{"formula": "TiV5Mo6", "sg": "Immm", "xc": "r2SCAN", "imaginary part of the interband dielectric function at 0.5 eV": 75, "imaginary part of the interband dielectric function at 0.75 eV": 42, "imaginary part of the interband dielectric function at 1 eV": 28, "imaginary part of the interband dielectric function at 1.25 eV": 26, "imaginary part of the interband dielectric function at 1.5 eV": 27, "imaginary part of the interband dielectric function at 2 eV": 27}
{"formula": "Sr2Pd6BiSb", "sg": "C2/m", "xc": "r2SCAN", "imaginary part of the interband dielectric function at 3 eV": 9.6, "imaginary part of the interband dielectric function at 5 eV": 4.4}
{"formula": "Mn2AuC", "sg": "R-3m", "xc": "r2SCAN", "imaginary part of the interband dielectric function at 3 eV": 11, "imaginary part of the interband dielectric function at 5 eV": 10}
{"formula": "Ca2Pt3Ga", "sg": "R-3m", "xc": "r2SCAN", "imaginary part of the interband dielectric function at 0.5 eV": 54, "imaginary part of the interband dielectric function at 0.75 eV": 82, "imaginary part of the interband dielectric function at 1 eV": 44, "imaginary part of the interband dielectric function at 1.25 eV": 27, "imaginary part of the interband dielectric function at 1.5 eV": 27, "imaginary part of the interband dielectric function at 2 eV": 19}